Crystal	Space group	System	Method	Remark	Result
gas-phase reaction Si(CH3)3(NHSi(CH3)3) + HOSiH2OSiH2OH → Si(CH3)3(OSiH2OSiH2OH) + Si(CH3)3(NH2)	-	second reactant: a molecular model of a pair of neighbouring silanols; surface modeled: silica	ωB97X-D3(BJ)	-	Si-N distance (reacting bond in the first reactant) 1.73 Å; Si-N Mayer bond order (reacting bond in the first reactant) 1.08; Hirshfeld charge on the Si at the reaction site in the first reactant 0.42 e; H-O distance (reacting bond in the second reactant) 0.97 Å; H-O Mayer bond order (reacting bond in the second reactant) 0.93
gas-phase reaction Al(CH3CH(CH3)O)(N(CH3)2)2 → AlH(N(CH3)2)2 + CH3C(CH3)O	-	-	ωB97M(2)//PBE0-D3(BJ)	not checked against measurements	reaction enthalpy at 298 K 170.4 kJ/mol
amorphous In-Ga-Zn oxide (In:Ga:Zn = 5:1:6)	-	O atom (neighbours Zn at 2.12 Å (which has 4 O), In at 2.13 Å (5 O), In at 2.16 Å (5 O), Zn at 2.17 Å (5 O); 2.27 Å from the defect) at an O vacancy (charge +2; the missing O was bonded to 1 In and 3 Zn; nearest metals Zn at 2.0 Å, In at 2.3 Å, Zn at 2.4 Å, Zn at 2.5 Å and In at 3.6 Å), 1 eV broadening, energy scale calibrated to ZnO's measured peak	r2SCAN with half a core hole	not checked against measurements; a learned potential made the glass	peak cross-section of the O K-edge absorption (1st of 5 peaks) 0.99 Mb; peak cross-section of the O K-edge absorption (2nd of 5 peaks) 0.91 Mb; peak cross-section of the O K-edge absorption (3rd of 5 peaks) 0.79 Mb; peak cross-section of the O K-edge absorption (4th of 5 peaks) 0.48 Mb; peak cross-section of the O K-edge absorption (5th of 5 peaks) 0.43 Mb
initially bare W(110), after adsorbing 7.1 H per nm²	-	0.85 nm² cell	r2SCAN+rVV10	-	mean Bader charge before the modification (surface W bonded to 1 H of the added atoms) -0.07 e; mean Bader charge after the modification (surface W bonded to 1 H of the added atoms) 0.11 e; mean length of the intact back bonds to W before the modification (surface W bonded to 1 H of the added atoms) 2.717 Å; mean length of the intact back bonds to W after the modification (surface W bonded to 1 H of the added atoms) 2.718 Å
an isolated pair of neutral Na and Pd atoms	-	lowest electronic state found, spin-unrestricted	scalar-relativistic Hartree-Fock	unlike r2SCAN's	net number of unpaired spins (0.4 Å apart) 3
gas-phase TiF₂(NH₃) fragmenting into TiF(NH₃) and atomic fluorine	-	-	CCSD(T)//ωB97X-D3(BJ)	not checked against measurements; a ground state's spin is unsure	bond dissociation energy at 0 K 6.89 eV
low-density non-crystalline InGaZnO₄ (mass density 5.53 g/cm³)	-	O atom (bonded to 3 In and 1 Zn at 2.15 to 2.19 Å), defect-free, quenched sample 8	r2SCAN with semicore states	such values missed their lab check; a learned potential made the glass	quadrupole coupling C_Q of ¹⁷O 4.78 MHz
AlN	-	iridium-for-aluminum substitution (IrAl), charge +2, atom: Al with 4 N at 1.86 to 1.95 Å, 3.0 Å from the defect	PBEsol ΔSCF on r2SCAN geometries	such values missed their lab check, which had only other elements	core-level Al 2p binding-energy shift (relative to the perfect crystal) 1.00 eV
HfSiO4	I41/amd	vacancy of Si, charge -3, spin 1/2, about Cs symmetry, nucleus: Hf with 8 O at 1.91 to 2.35 Å, 4.5 Å from the atom with the most spin	HSE06	this charge is never the stable one; the isotropic part lacks core polarization	principal ¹⁷⁷Hf hyperfine value (smallest in size) 3.83 MHz; principal ¹⁷⁷Hf hyperfine value (middle in size) 3.91 MHz; principal ¹⁷⁷Hf hyperfine value (largest in size) 5.38 MHz
CH2CH adsorbed on Ir(211)	-	-	RPBE//rev-vdW-DF2	the same calculation in rev-vdW-DF2 missed its lab check	formation energy (against CH4(g) and H2(g)) 1.41 eV
the first intermediate in the aqueous cleavage of the Si-Ge bond of Si(GeH3)(OH)2-GeH3 (a cluster model of SiGe) by H3PO4	-	3 further explicit waters, etchant at 1 mol/L, associative path; at this point: adduct	ωB97M-V/SMD//B3LYP-D4	-	Si-Ge Wiberg bond order (bond to the leaving group) 0.88; intrinsic atomic orbital charge on the central Si 1.24 e; intrinsic atomic orbital charge on the leaving Ge 0.14 e
(101) surface of α-cristobalite SiO₂ with 4.9 Q³ silanols/nm²	-	gain peak (mostly the O-H stretch of hydrogen-bonded OH bonded to Si) in the infrared difference spectrum (after less before, reacting groups only, field normal to the surface, 20 cm-1 line width) of the step Hf-O-H* + HfCl4 → Hf-O-HfCl3* + HCl (earlier: HfCl4 binds at O-H and loses Cl as HCl, then H2O replaces the grafted group's Cl with OH, releasing HCl (three times)), 1.6 nm² cell	r2SCAN+rVV10	not checked against measurements; the product may have lower forms	infrared intensity gained (per cell, as that of one line of the same height) 130 km/mol
bare (110)-oriented molybdenum surface	-	Cl atom (bonded to 3 Mo of the surface) of the adsorbed product of the step SiH2Cl2 → SiH2Cl* + Cl*, coverage 0.89 per nm²	r2SCAN ΔSCF on r2SCAN+rVV10 geometries	not checked against measurements; the product may have lower forms	core-level Cl 2p3/2 binding-energy shift (relative to Cl bonded to Si in gaseous SiH2Cl2, after adding the adsorbate-free surface's work function) -2.42 eV; initial-state part of the Cl 2p3/2 shift (relative to Cl bonded to Si in gaseous SiH2Cl2, after adding the adsorbate-free surface's work function) 0.98 eV; final-state (screening) part of the Cl 2p3/2 shift (relative to Cl bonded to Si in gaseous SiH2Cl2, after adding the adsorbate-free surface's work function) -3.40 eV
decomposition of surface-bound CHCOH to surface-bound CHCO and hydrogen adatom on Co(0001)	-	-	harmonic transition-state theory on RPBE//rev-vdW-DF2	-	log10 of the forward rate constant in s⁻¹ (200 °C) 3.8; log10 of the forward rate constant in s⁻¹ (300 °C) 5.5; log10 of the forward rate constant in s⁻¹ (400 °C) 6.7; log10 of the backward rate constant in s⁻¹ (300 °C, per site at unit coverages) 2.9; log10 of the reaction probability per collision from the gas (300 °C) 0.0
4H-SiC	-	gadolinium-for-carbon substitution (GdC), on the 2a site with 4 Si neighbours at a mean 1.89 Å	HSE06	-	distance from the Gd atom to its nearest neighbour, Si (charge +2) 2.37 Å; displacement of the Gd atom from the lattice site (charge +2) 0.97 Å; distance from the Gd atom to its nearest neighbour, Si (charge +1) 2.36 Å; displacement of the Gd atom from the lattice site (charge +1) 0.94 Å; distance from the Gd atom to its nearest neighbour, C (charge -1) 2.44 Å; displacement of the Gd atom from the lattice site (charge -1) 0.92 Å
TS1 structure for attack of HCl on Ga(OH)₂(H₂O)-PH₂ (a molecular model of GaP) leading to Ga–P cleavage in water	-	3 further explicit waters, etchant at 1 mol/L, its parts already together, a path on which the metal first binds the new group; at this point: Ga-Cl forms	B3LYP-D4/C-PCM	the vibrations don't confirm a saddle	Ga-P distance (bond to the leaving group) 2.320 Å; magnitude of the imaginary frequency 16 cm-1; Ga-Cl distance (forming bond) 3.253 Å; angle between the forming bond and the bond to the leaving group 90 degrees
TiHF₃* → TiF₃* + H* step on the Al-terminated γ-TiAl(110) slab	-	-	r2SCAN+rVV10//rev-vdW-DF2	the same calculation in rev-vdW-DF2 missed its lab check; the saddle is mainly another motion than the bond's breaking; the slab's lower magnetic state isn't used	activation barrier from the adsorbed reactant 0.58 eV
Ru (0001), bare	-	reaction [C11H19O2]* + Ru(tmm)(CO)3 → [C11H19O2]Ru(tmm)(CO)2* + CO (Ru(tmm)(CO)3 = tricarbonyl(trimethylenemethane)ruthenium) at a full inhibitor layer of 2,2,6,6-tetramethyl-3,5-heptanedione (enol) (bound by Hthd → C11H19O2* + ½ H2; 1.9 per nm²), 1.57 nm² cell	r2SCAN+rVV10	an unconfirmed saddle	Bader charge of the reacting O atom at the transition state -1.21 e; Bader charge of the reacting Ru atom at the transition state 0.89 e; Bader charge of the reacting C atom at the transition state 1.14 e
reaction H2* + Br* → HBr* + H* on Si-terminated C54-TiSi2(111)	-	-	optB88-vdW//rev-vdW-DF2	the same calculation in rev-vdW-DF2 missed its lab check; DFT didn't follow the whole path	activation barrier from the separately adsorbed reactants 1.00 eV
gas-phase reaction Te(OH) → Te + OH	-	-	CCSD(T)//PBE0-D3(BJ)	not checked against measurements; spin-orbit coupling is treated only roughly	bond dissociation enthalpy at 298 K 244.7 kJ/mol
bare (111)-oriented rhodium surface	-	S atom (bonded to 2 H, and to 2 Rh of the surface) of intact adsorbed H2S, coverage 1.01 per nm²	RPBE ΔSCF on r2SCAN+rVV10 geometries	not checked against measurements; at best metastable, as a reacted form is lower	core-level S 2p3/2 binding-energy shift (relative to S bonded to 2 H in gaseous H2S, after adding the adsorbate-free surface's work function) -1.08 eV
amorphous gallium zinc oxide with an atomic Ga:Zn ratio of 2:1	-	O atom (bonded to 1 Ga and 2 Zn; 3.02 Å from the defect) at interstitial H (charge +1; as a hydroxyl; nearest metals Zn at 2.3 Å, Ga at 2.4 Å, Zn at 2.6 Å, Zn at 2.8 Å and Ga at 3.1 Å)	r2SCAN	such values missed their lab check; a learned potential made the glass; the sign means little, as η is near 1	quadrupole coupling C_Q of ¹⁷O -3.90 MHz; field-gradient asymmetry η 1
cubic C	Fd3̄m	mercury substitutional (HgC), net spin 1 μB at charge -1 and 0 μB at charge -2	r2SCAN	the carrier changes its orbital on the way; such barriers missed their lab check, and real ones can be far lower	Marcus capture barrier (electron capture at charge -1) 1.99 eV
the reaction CH3NCN* → CH3N* + CN* on Si-terminated CoSi2(111)	-	-	harmonic transition-state theory on RPBE//rev-vdW-DF2	-	log10 of the forward rate constant in s⁻¹ (200 °C) 1.5; log10 of the forward rate constant in s⁻¹ (300 °C) 3.4; log10 of the forward rate constant in s⁻¹ (400 °C) 4.7; log10 of the backward rate constant in s⁻¹ (300 °C, per site at unit coverages) 7.1
gaseous As(tBu)	-	name: (tert-butyl)arsenic	PBE0-D3(BJ)//ωB97X-D3(BJ)	not checked against measurements	vertical ionization energy 8.36 eV; adiabatic ionization energy (the cation is rearranged) 7.73 eV; vertical electron affinity 0.77 eV; adiabatic electron affinity 0.85 eV; anion vertical detachment energy 0.85 eV
tetragonal Ta₂Si	I4/mcm	antisite tantalum on the silicon sublattice (TaSi)	RPBE + dilute-defect thermodynamics with r2SCAN vibrations	not checked against measurements	log10 of the equilibrium concentration per lattice site at 400 °C (stoichiometric crystal) -22.6; log10 of the equilibrium concentration per lattice site at 400 °C (0.2 at.% excess Si) -36.7; log10 of the equilibrium concentration per lattice site at 400 °C (0.2 at.% excess Ta) -2.8
mono-F-terminated Si(100)-(2×1) (one F bonded to each dimer atom)	-	etch step (*Si)SiF3 → *SiF + SiF2(g) (SiF2 leaving; once the site has reacted with 2 F2), 1.18 nm² cell	ωB97M-V//r2SCAN+rVV10	r2SCAN+rVV10 missed its lab check on desorption	reaction energy (to the separated products) 2.17 eV; desorption energy of the gaseous product 0.28 eV
the gas-phase dissociative ionization e⁻ + Si(vinyl)Cl2 → Si(vinyl)Cl + Cl⁺ + 2 e⁻	-	-	ωB97M-V//ωB97X-D3(BJ)	not checked against measurements	thermochemical threshold energy at 0 K 16.11 eV
neutral W atom interacting with a neutral Bi atom in vacuum	-	lowest electronic state found, head-on collision, by centre-of-mass energy	scalar-relativistic CCSD(T)	not checked against measurements	distance of closest approach (at 300 eV) 1.041 Å
the aqueous reaction H2O + Si(OH)2(OSiH3)2 → SiH3(OH) + Si(OH)3(OSiH3)	-	undissociated molecules at 1 mol/L in pure water, no explicit solvent	ωB97M-V/SMD//B3LYP-D4	checked against only a few measurements	Gibbs energy of reaction at 25 °C 6.2 kJ/mol; electronic energy of reaction 19.2 kJ/mol
N_O defect in a-In-Ga-Zn-O with a cation ratio of In:Ga:Zn = 1:1:2	-	at an O site originally bonded to Ga at 1.84 Å, Ga at 1.88 Å, Zn at 1.97 Å, Fermi level at the conduction band minimum, against ½N2 and ½O2	HSE06	a learned potential made the glass; not checked against measurements, and a related check on crystals missed; one site in one model; includes a lasting rearrangement of the glass	formation energy (charge +1) 4.71 eV
ZnSe	-	hydrogen interstitial (Hᵢ), in its lowest form at each charge	DD-r2SCAN	not checked against measurements	lowest principal value of the elastic dipole (positive if it expands the crystal) (charge +1, Fermi level at the valence band top) 5.6 eV; middle principal value of the elastic dipole (positive if it expands the crystal) (charge +1, Fermi level at the valence band top) 5.6 eV; highest principal value of the elastic dipole (positive if it expands the crystal) (charge +1, Fermi level at the valence band top) 8.0 eV